Calculated properties

The 193Ir nuclear gamma resonance (NGR) spectrum of AcCoIrO$_6$ in P312, No. 149 was studied in r²SCAN, where its δ$_{IS}$ (Ir, rel. to Ir metal) equals 0.65 mm/s.